DFT results

The reaction Y* + WCl6(g) → [1 W in Y's place, with 3 Cl adsorbed]* + YCl3(g) at a top Y atom (originally bonded to 5 O) on (111)-oriented bixbyite Y2O3 with a clean surface (1.94 nm^2 surface supercell) was studied in r2SCAN+rVV10 (remark: not checked against measurements), where its reaction energy of the conversion equals -7.47 eV.
Within ωB97M-V//r2SCAN+rVV10, the reaction Al* + SiCl4(g) → [1 Si in Al's place, with 1 Cl adsorbed]* + AlCl3(g) at a top Al atom (originally bonded to 3 O) on bare amorphous Al2O3 surface (1.11 nm^2 surface supercell) (remark: not checked against measurements; one patch of a glass that a learned potential made) is found to have a reaction energy of the conversion of -1.41 eV.
The reaction Zn* + TaCl5(g) → [1 Ta in Zn's place, with 3 Cl adsorbed]* + ZnCl2(g) at a top Zn atom (originally bonded to 3 O) on bare wurtzite ZnO(10-10) (1.34 nm² cell) was studied in ωB97M-V//r2SCAN+rVV10 (remark: not checked against measurements), where its reaction energy of the conversion equals -4.51 eV.
The reaction Hf* + NbF5(g) → [1 Nb in Hf's place, with 1 F adsorbed]* + HfF4(g) at a top Hf atom (originally bonded to 6 O) on unmodified (-111) face of monoclinic-phase HfO2 (1.31 nm^2 surface supercell) was studied in r2SCAN+rVV10 (remark: not checked against measurements), where its reaction energy of the conversion equals -0.68 eV.
The reaction In* + NbF5(g) → [1 Nb in In's place, with 2 F adsorbed]* + InF3(g) at a top In atom (originally bonded to 5 O) on (111)-oriented bixbyite In2O3 with a clean surface (1.78 nm^2 surface supercell) was studied in HSE06-D3(BJ)//r2SCAN+rVV10 (remark: not checked against measurements), where its reaction energy of the conversion equals 0.27 eV.